| Formula | Symmetry | System | Functional | Remark | Result |
|---|---|---|---|---|---|
| ordered ZrSn₀.₅Si₀.₅O₄ | I4̄m2 | gallium-on-silicon substitution, 1/4 substitution | PBE | - | net spin magnetic moment per cell 0.925 Bohr magnetons; maximum local spin moment 0.091 Bohr magnetons |
| Ba₃MgNb₂O₉ (barium magnesium niobium oxide) | P3̄m1 | titanium-on-niobium substitution, x_Ti = 16.7% | r2SCAN | - | net spin magnetic moment per cell 0.999 Bohr magnetons; maximum local spin moment 0.086 Bohr magnetons |
| ordered W₀.₇₅Mo₀.₂₅Se₂ | P6̄m2 | neutral tungsten vacancy (site 2 of 2), 36-atom supercell | r²SCAN+D3(BJ) | doubtful | net spin magnetic moment per cell 0.000 Bohr magnetons |
| InTe (indium(II) telluride) | P6₃/mmc | arsenic-on-tellurium substitution, 1/16 substitution | PBE+D3(BJ) | doubtful: the moment doesn't fit the electron count, so bands are partly filled on this k-mesh | net spin magnetic moment per cell 0.535 Bohr magnetons; maximum local spin moment 0.037 Bohr magnetons |
| NiTe₂ (nickel ditelluride) | Pa3̄ | neutral nickel on the tellurium site, 24-atom supercell | PBE | doubtful: the moment doesn't fit the electron count, so bands are partly filled on this k-mesh | net spin magnetic moment per cell 0.918 Bohr magnetons; maximum local spin moment 0.513 Bohr magnetons |
| ordered Mg₀.₂Zn₀.₈S₀.₈Se₀.₂ | Cm | antimony-on-sulfur substitution (site 2 of 4), 1/12 substitution | LDA | doubtful: the moment doesn't fit the electron count, so bands are partly filled on this k-mesh | net spin magnetic moment per cell 0.706 Bohr magnetons; maximum local spin moment 0.368 Bohr magnetons |
| ordered Ta₁.₅Nb₀.₅O₅ | Amm2 | neutral tantalum vacancy (site 3 of 3), 28-atom supercell | PBEsol | - | net spin magnetic moment per cell 5 Bohr magnetons |
| L12 PtFe₃ | - | neutral iron vacancy, 32-atom supercell | PBEsol | doubtful | net spin magnetic moment per cell 65.2 Bohr magnetons |